DFT results

| Formula | Symmetry | Functional | Result | observed |
|---|---|---|---|---|
| trigonal Ti6O2N | P-31m, no. 162 | r²SCAN | density 5.08 g/cm^3; signed distance to the hull of all other phases (positive above) 23 meV/atom; cohesive energy E_c 6.07 eV/atom; electronic density of states at the Fermi level N(E_F) 0.67 per eV per atom | - |
| rhombohedral SrPbGaTaO6 | R3, no. 146 | r²SCAN | density 8.60 g/cm^3; signed distance to the hull of all other phases (positive above) 24 meV/atom; cohesive energy E_c 5.83 eV/atom | - |
| cubic ZrCoNi4 | F-43m, no. 216 | r²SCAN | density 8.61 g/cm^3; signed distance to the hull of all other phases (positive above) 29 meV/atom; cohesive energy E_c 5.12 eV/atom; electronic density of states at the Fermi level N(E_F) 0.62 per eV per atom | - |
| hexagonal Hf3SnC2 | P6_3/mmc, no. 194 | r²SCAN | density 11.94 g/cm^3; signed distance to the hull of all other phases (positive above) -16 meV/atom; cohesive energy E_c 7.21 eV/atom; electronic density of states at the Fermi level N(E_F) 0.26 per eV per atom | density 12.3 g/cm³ (theoretical density from lattice parameters) |
| cubic SrPd3O4 | Pm-3n, no. 223 | r²SCAN | density 7.83 g/cm^3; signed distance to the hull of all other phases (positive above) -87 meV/atom; cohesive energy E_c 4.49 eV/atom | - |
| rhombohedral Tl2ScSbSe4 | R-3m, no. 166 | r2SCAN+rVV10 | density 6.83 g/cm^3; signed distance to the hull of all other phases (positive above) 15 meV/atom; cohesive energy E_c 3.71 eV/atom | - |
| 3R-CuScO2 | - | r²SCAN | density 4.59 g/cm^3; signed distance to the hull of all other phases (positive above) 12 meV/atom; cohesive energy E_c 5.99 eV/atom | - |
| orthorhombic Zn2GaTaN4 | Pbca, no. 61 | r²SCAN | density 7.32 g/cm^3; signed distance to the hull of all other phases (positive above) 29 meV/atom; cohesive energy E_c 4.76 eV/atom | - |
| orthorhombic Hf6N2Po | C222_1, no. 20 | GGA-PBEsol | density 13.69 g/cm^3; signed distance to the hull of all other phases (positive above) 68 meV/atom; electronic density of states at the Fermi level N(E_F) 0.54 per eV per atom | - |
| triclinic K5La4HO8 | P-1, no. 2 | r²SCAN | density 4.32 g/cm^3; signed distance to the hull of all other phases (positive above) 33 meV/atom; cohesive energy E_c 5.05 eV/atom | - |
| cubic inverse perovskite Sr3GeO | - | r2SCAN+rVV10 | density 4.61 g/cm^3; signed distance to the hull of all other phases (positive above) 13 meV/atom; cohesive energy E_c 4.17 eV/atom | - |
| monoclinic PdSeO3 | P2_1/m, no. 11 | r2SCAN+rVV10 | density 5.16 g/cm^3; signed distance to the hull of all other phases (positive above) 5 meV/atom; cohesive energy E_c 3.84 eV/atom | - |
| trigonal NaY2S3 | P-3m1, no. 164 | GGA-PBEsol | density 3.84 g/cm^3; electronic density of states at the Fermi level N(E_F) 0.22 per eV per atom | - |
| triclinic Ni13MnO14 | P-1, no. 2 | r2SCAN+U | density 6.67 g/cm^3; signed distance to the hull of all other phases (positive above) 5 meV/atom | - |
| Sb3(AsN2)(N3)8 | P-1 | r2SCAN+rVV10 | density 2.99 g/cm^3; signed distance to the hull of all other phases (positive above) 640 meV/atom; cohesive energy E_c 3.93 eV/atom | - |
| monoclinic Zr2N2Te | C2/c, no. 15 | r²SCAN | density 5.88 g/cm^3; signed distance to the hull of all other phases (positive above) -61 meV/atom; cohesive energy E_c 6.29 eV/atom | - |
| Zr3Be2Pb2Si2 | P-3m1 | r²SCAN | density 7.39 g/cm^3; signed distance to the hull of all other phases (positive above) 68 meV/atom; cohesive energy E_c 4.94 eV/atom; electronic density of states at the Fermi level N(E_F) 0.28 per eV per atom | - |
| rhombohedral Sn2Te3 | R-3m, no. 166 | r²SCAN | density 6.28 g/cm^3; signed distance to the hull of all other phases (positive above) 2 meV/atom; cohesive energy E_c 2.88 eV/atom; electronic density of states at the Fermi level N(E_F) 0.53 per eV per atom | - |
| monoclinic Bi14Mo5O36 | C2, no. 5 | r²SCAN | density 7.92 g/cm^3; signed distance to the hull of all other phases (positive above) 1 meV/atom; cohesive energy E_c 4.62 eV/atom | - |
| monoclinic CsZr10O4N8 | P2_1/m, no. 11 | r²SCAN | density 6.29 g/cm^3; signed distance to the hull of all other phases (positive above) 27 meV/atom; cohesive energy E_c 6.97 eV/atom; electronic density of states at the Fermi level N(E_F) 0.14 per eV per atom | - |
| cubic SiTe2 | I-43m, no. 217 | r²SCAN | density 3.63 g/cm^3; signed distance to the hull of all other phases (positive above) 38 meV/atom; cohesive energy E_c 3.14 eV/atom | SiTe2 (phase not stated): density 4.39 g/cm³ |
| cubic Co3GaB | Pm-3m, no. 221 | r²SCAN | density 8.04 g/cm^3; signed distance to the hull of all other phases (positive above) 188 meV/atom; cohesive energy E_c 4.64 eV/atom; electronic density of states at the Fermi level N(E_F) 0.35 per eV per atom | - |
| trigonal SrMg2Cl6 | P-31m, no. 162 | r²SCAN | density 2.54 g/cm^3; signed distance to the hull of all other phases (positive above) 12 meV/atom; cohesive energy E_c 3.83 eV/atom | - |
| rhombohedral TiB4 | R-3m, no. 166 | r²SCAN | density 3.62 g/cm^3; signed distance to the hull of all other phases (positive above) 408 meV/atom; cohesive energy E_c 6.15 eV/atom; electronic density of states at the Fermi level N(E_F) 0.33 per eV per atom | - |
| tetragonal Zn15Sn8GeSi8P32 | P-4, no. 81 | r2SCANh | density 4.01 g/cm^3; signed distance to the hull of all other phases (positive above) 41 meV/atom | - |
| monoclinic Mo6Ni3GaN2 | C2, no. 5 | r²SCAN | density 9.55 g/cm^3; signed distance to the hull of all other phases (positive above) 17 meV/atom; cohesive energy E_c 5.30 eV/atom; electronic density of states at the Fermi level N(E_F) 0.50 per eV per atom | - |
| orthorhombic LiMgN | - | optB86b-vdW | density 2.40 g/cm^3 | LiMgN (antifluorite type): density 2.41 g/cm³ |
| triclinic AlPaBr6Cl2 | P1, no. 1 | r²SCAN | density 3.77 g/cm^3; cohesive energy E_c 3.65 eV/atom | - |
| FeTe | Cmc21 | r2SCAN+rVV10 | density 5.50 g/cm^3; signed distance to the hull of all other phases (positive above) 209 meV/atom; cohesive energy E_c 3.61 eV/atom | FeTe (P4/nmm): cohesive energy 650 kJ/mol (heats of formation); FeTe (tetragonal, P4/nmm): density 6.8 g/cm³ (298 K) |
| monoclinic Ni4VW3O16 | P2, no. 3 | r²SCAN | density 7.34 g/cm^3; signed distance to the hull of all other phases (positive above) 32 meV/atom; cohesive energy E_c 5.80 eV/atom; electronic density of states at the Fermi level N(E_F) 0.19 per eV per atom | - |
| orthorhombic Li3FeAl2O6 | Pna2_1, no. 33 | r2SCAN+U | density 3.02 g/cm^3; signed distance to the hull of all other phases (positive above) 26 meV/atom | - |
| BiIn2O3F3 | P2/c | r²SCAN | density 7.23 g/cm^3; signed distance to the hull of all other phases (positive above) 37 meV/atom; cohesive energy E_c 4.18 eV/atom | - |